DFT results

TmSeO₃Cl [Pnma, orthorhombic] / DFT (r2SCAN) / distance to the next valence band: 0.00 eV
In₂MgGeN₄ [I4̄2m, tetragonal] / DFT (r2SCAN) / distance to the next valence band: 0.00 eV
SrKCsI₄ [I4mm, tetragonal] / r2SCAN+rVV10 / distance to the next valence band: 0.00 eV
GaTl₂NaBr₄ [P2/m, monoclinic] / r2SCAN+rVV10 / distance to the next valence band: 1.96 eV
AlPo [P6₃/mmc, hexagonal] / r2SCAN+rVV10 / distance to the next valence band: 0.78 eV
WGaBiO₆ [P3̄1c, trigonal] / DFT (r2SCAN) / distance to the next valence band: 1.23 eV
PbNaIF₂ [Cmcm, orthorhombic] / DFT (r2SCAN) / distance to the next valence band: 0.00 eV
C₈H₁₀N₂O₄ [P1̄, triclinic] / r2SCAN+rVV10 / distance to the next valence band: 0.02 eV
Co2Si-type Sr₂Ge / DFT (r2SCAN) / distance to the next valence band: 0.00 eV
Cs3K2InCl6 [C2/m] / r2SCAN+rVV10 / distance to the next valence band: 1.62 eV
Fe₃Mg₄Ca₄H₂₂ [P4̄3m, cubic] / DFT (r2SCAN) / distance to the next valence band: 0.00 eV
Ra₂TeF₂ [I4/mmm, tetragonal] / r2SCAN+rVV10 / distance to the next valence band: 0.00 eV
ZnHoCsSe₃ [Cmcm, orthorhombic] / r2SCAN+rVV10 / distance to the next valence band: 0.08 eV
Ac₂PbSrO₆ [R3, rhombohedral] / DFT (r2SCAN) / distance to the next valence band: 0.06 eV
Na3AlP2 [Ibam] / DFT (r2SCAN) / distance to the next valence band: 0.16 eV
GaRb₃S₃ [C2/m, monoclinic] / r2SCAN+rVV10 / distance to the next valence band: 0.01 eV
SrAl₂Se₄O₁₂ [P1̄, triclinic] / DFT (r2SCAN) / distance to the next valence band: 0.02 eV
ErTb₃K₄S₈ [R3̄m, rhombohedral] / r2SCAN+rVV10 / distance to the next valence band: 0.00 eV
As4S5 [P21/m] / r2SCAN+rVV10 / distance to the next valence band: 0.00 eV
Na2BaTi2Si4O14 [Ima2] / DFT (r2SCAN) / distance to the next valence band: 0.10 eV
NaCuCl2 [Pnma] / DFT (r2SCAN) / distance to the next valence band: 0.00 eV
burpalite (ZrCaNa₂Si₂O₇F₂) / DFT (r2SCAN) / distance to the next valence band: 0.00 eV
K3ScSi2O7 [P63/mmc] / DFT (r2SCAN) / distance to the next valence band: 0.00 eV
CdCs₄Ge₂O₇ [P1̄, triclinic] / DFT (r2SCAN) / distance to the next valence band: 0.31 eV
PbSr₂Se₃ [Immm, orthorhombic] / r2SCAN+rVV10 / distance to the next valence band: 0.65 eV
CoNaCs₂H₆ [P3̄m1, trigonal] / DFT (r2SCAN) / distance to the next valence band: 0.00 eV
Ca₂Sr₂P₂O [I4/mmm, tetragonal] / DFT (r2SCAN) / distance to the next valence band: 0.00 eV
Ga₃LiI₄ [I4/mmm, tetragonal] / r2SCAN+rVV10 / distance to the next valence band: 0.51 eV
LaY(AsO4)2 [I-4] / DFT (r2SCAN) / distance to the next valence band: 0.00 eV
Sr₃TeS₂ [Immm, orthorhombic] / r2SCAN+rVV10 / distance to the next valence band: 0.24 eV
LaKFr₂I₆ [Fm3̄m, cubic] / r2SCAN+rVV10 / distance to the next valence band: 0.00 eV
GaAuS₂ [R3̄m, rhombohedral] / DFT (r2SCAN) / distance to the next valence band: 0.84 eV